Calculated properties

1. S-doped Cu Σ3(112) GB (GB model 2, interstitial site 3): PET-MAD (a learned potential) grain boundary segregation energy per defect -0.263 eV, grain boundary excess energy 0.91 J/m², GB excess volume 0.990 Å
2. In substituting for Si in plane 2 (site 1, 4 Si neighbors) at the a-Ti0.33Si0.67/Si interface, sample 3: a tunnelling model on r²SCAN (VASP, relaxed, spin orbit: False) common logarithm of the specific contact resistance ρc in Ω·cm² -9.13
3. interstitial As in the amorphous film of an a-Ti0.50(Si,Ge)0.50/Si0.5Ge0.5 contact (site 2, 2 Ti, 2 Ge and 3 Si neighbors, sample 5): DFT-r2SCAN volume increase due to the dopant 13.0 Å3, residual energy after dopant removal 0.0011 eV, residual volume change after dopant removal (absolute value) 0.31 Å3
4. Σ9(114) copper bicrystal with a substitutional carbon impurity at the small-volume boundary site: PET-MAD (a learned potential) grain boundary segregation energy per defect 0.267 eV, GB excess volume 0.437 Å
5. Sb for Ge in plane 4 (site 3, with 1 Ge and 3 Si as neighbours) at a contact of amorphous Ti0.50(Si,Ge)0.50 on Si0.5Ge0.5, sample 2: r²SCAN (our DFT code, unrelaxed) segregation energy relative to the bulk -0.23 eV, change in electron Schottky barrier height -0.444 eV
6. Ge moving along the O-Si⁴⁺-O linkage at the boundary of SiO2 with (110)-oriented silicon (structure D, around site 28, 158° and 135° Si-O-Si bridges): PET-MAD (a learned potential) E_f (relative to the atom in c-Si) 4.66 eV, migration barrier height ΔEm 0.112 eV
7. O* on strained Pb(111) (ε = +6%): PET-MAD (a learned potential) O adatom adsorption energy (1/4 ML) -2.52 eV, differential Ead of O (θ from 1/4 to 1/2 ML) -2.61 eV, adsorption energy of oxygen on increasing the coverage from 1/2 to 1 ML -2.62 eV, surface-normal vibrational wavenumber of O at 1/4 ML 210 1/cm
8. a-Ti0.50(Si,Ge)0.50/Si0.5Ge0.5 interface model 10 with Ga_Ge in plane 3 (site 3, first shell of 2 Ge and 2 Si): HSE06 + spin-orbit coupling segregation energy relative to the bulk -0.545 eV, change in electron Schottky barrier height 0.332 eV